cubic NaFeO₂ (Fd3̄m) | r2SCAN+U | crystal density: 4.40 g/cm3 | energy relative to competing phases: 28 meV/atom [lab value: NaFeO2 (phase not stated): density 4.05 g/cm³]
BiCuS2 (Pnma) | r2SCAN+rVV10 | crystal density: 6.48 g/cm3 | energy relative to competing phases: -3 meV/atom | E_coh: 3.58 eV/atom [lab value: density 6.38 g/cm³ (emplectite, 298 K)]
monoclinic Cs₂Li₂Hg₃S₅ (Cm) | DFT (r2SCAN) | crystal density: 5.38 g/cm3 | energy relative to competing phases: 69 meV/atom | E_coh: 2.57 eV/atom
cubic Cs₄NaI₃ (Pm3̄m) | DFT-PBE | crystal density: 3.02 g/cm3 | E_coh: 2.10 eV/atom
monoclinic Li₃TaO₄ (P2/c) | DFT (r2SCAN) | crystal density: 5.93 g/cm3 | energy relative to competing phases: -25 meV/atom | E_coh: 5.72 eV/atom
orthorhombic K₂TiS₃ (Cmcm) | DFT (r2SCAN) | crystal density: 2.31 g/cm3 | E_coh: 4.14 eV/atom
Ba3Ni4C16 (Fmmm) | r2SCAN+rVV10 | crystal density: 4.25 g/cm3 | energy relative to competing phases: 89 meV/atom | E_coh: 6.55 eV/atom | DOS at the Fermi level: 0.39 per eV per atom
orthorhombic BaCdS₂ (Pnma) | r2SCAN+rVV10 | crystal density: 4.95 g/cm3 | energy relative to competing phases: 12 meV/atom | E_coh: 4.06 eV/atom
Ca2NiSbO6 (P-1) | r2SCAN+U | crystal density: 5.20 g/cm3 | energy relative to competing phases: 43 meV/atom
orthorhombic Sr₂Co₂O₅ (Pbam) | PBE+U | crystal density: 5.41 g/cm3 | DOS at the Fermi level: 0.04 per eV per atom
TlCrMo2O8 (Pnma) | r2SCAN+U | crystal density: 5.14 g/cm3 | energy relative to competing phases: -11 meV/atom
rhombohedral Cd₂ZrSnO₆ (R3) | DFT (r2SCAN) | crystal density: 6.95 g/cm3 | energy relative to competing phases: 32 meV/atom | E_coh: 4.99 eV/atom
trigonal LiMnRuBr₆ (P3̄1c) | r2SCAN+U+rVV10 | crystal density: 4.94 g/cm3 | energy relative to competing phases: 75 meV/atom
cubic KNiMoF₆ (F4̄3m) | DFT (r2SCAN) | crystal density: 3.86 g/cm3 | energy relative to competing phases: 36 meV/atom | E_coh: 4.41 eV/atom
monoclinic CsBaCoFeO₄ (C2/m) | DFT (r2SCAN) | crystal density: 5.43 g/cm3 | E_coh: 4.76 eV/atom
CeTaO4 (Cmc21) | DFT (r2SCAN) | crystal density: 7.86 g/cm3 | energy relative to competing phases: 12 meV/atom | E_coh: 7.36 eV/atom
cubic KLiMgSn (F4̄3m) | DFT (r2SCAN) | crystal density: 3.16 g/cm3 | energy relative to competing phases: 108 meV/atom | E_coh: 2.07 eV/atom | DOS at the Fermi level: 0.02 per eV per atom
monoclinic CsTaI₆ (C2/c) | r2SCAN+rVV10 | crystal density: 5.52 g/cm3 | energy relative to competing phases: -30 meV/atom | E_coh: 3.11 eV/atom
cubic La₄SbSe₃ (Pm3̄m) | DFT-PBE | crystal density: 6.27 g/cm3 | energy relative to competing phases: 14 meV/atom | E_coh: 5.24 eV/atom | DOS at the Fermi level: 0.56 per eV per atom
Cr3F7 (C2/m) | r2SCAN+U | crystal density: 3.54 g/cm3
orthorhombic LuMn₂ (Cmcm) | DFT (r2SCAN) | crystal density: 8.36 g/cm3 | energy relative to competing phases: 17 meV/atom | E_coh: 3.70 eV/atom | DOS at the Fermi level: 0.74 per eV per atom
rhombohedral InVCl₃ (R3̄) | r2SCAN+U+rVV10 | crystal density: 3.37 g/cm3 | energy relative to competing phases: 46 meV/atom
trigonal K₂Ag₃Pb₂O₆ (P3̄1m) | DFT (r2SCAN) | crystal density: 6.90 g/cm3 | energy relative to competing phases: 37 meV/atom | E_coh: 3.43 eV/atom | DOS at the Fermi level: 0.12 per eV per atom
monoclinic ZrTiCl₆ (C2) | r2SCAN+rVV10 | crystal density: 2.99 g/cm3 | energy relative to competing phases: -22 meV/atom | E_coh: 4.43 eV/atom